Computed values

Compound, Space group, Case, Functional, Remark, Substitution energy E_sub [eV]
Al3Cu2Hf3Rh, P31m, "Ag substituting for Rh (Ag(Rh)), site fraction 1/6", PET-OMat-S (machine-learned potential), -, 2.2
Cd2Hg2SeTe3, Pmm2, "Bi substituting for Te (Bi(Te)) (site 1 of 2), site fraction 1/12", DFT-PBEsol, doubtful, 1.4
Sr3CuPtO6, C2/c, "Nb substituting for Pt, 1 in 4", optPBE-vdW, not the ground state; doubtful: it includes the strain energy of another functional's geometry, -7.2
F6GaTl, R-3, "Zn substituting for Ga (Zn(Ga)), site fraction 1/4", hybrid DFT (HSE06), doubtful: it includes the strain energy of another functional's geometry, 5.2
AgCa2Pd3Sb4, C222, "Li substituting for Pd (Li(Pd)) (5-fold site), site fraction 1/9", PET-OMat-S (machine-learned potential), -, 0.4
LaRu4B4, P42/n, "Ce substituting for La, 1 in 4", hybrid DFT (HSE06), -, -0.5
TaSi2, P3212, "Au substituting for Si, 1 in 18", mBEEF, doubtful: it includes the strain energy of another functional's geometry, 1.2
2H-SZn, -, "vanadium substituting for Zn, site fraction 1/24", DFT (r2SCAN), "doubtful: the run may have ended in a false, metastable or unconverged electronic or spin state", 0.9
BaMnFeP2, I-4m2, "As substituting for P, 1 in 10", DFT (LDA), doubtful: it includes the strain energy of another functional's geometry, 0.9
Pt5PbSi, P4/mmm, "Bi substituting for Si, 1 in 4", DFT (r2SCAN), -, 3.6
Ba3CrN3, P6_3/m, "O substituting for N (O(N)), site fraction 1/12", WC, doubtful: it includes the strain energy of another functional's geometry, -2.2
B2Ti, P-3m1, "Zr substituting for Ti (Zr(Ti)), site fraction 1/18", optB86b-vdW, doubtful: it includes the strain energy of another functional's geometry, 0.6
AsHfSbZr, P6_3mc, "Nb substituting for Zr (Nb(Zr)), site fraction 1/8", PET-MAD-S 1.6 (machine-learned potential), -, 1.6
tau-MnAl, P4/mmm, "Fe substituting for Al, 1 in 16", DFT (r2SCAN), -, 0.7
Br4Li2Mn, Cmmm, "Cd substituting for Li (Cd(Li)), site fraction 1/8", r²SCAN+rVV10, doubtful, 3.4
Ta4W3, R-3m, "vanadium substituting for Ta (next to 5 Ta and 3 W), site fraction 1/16", PET-OMat-S (machine-learned potential), -, 0.1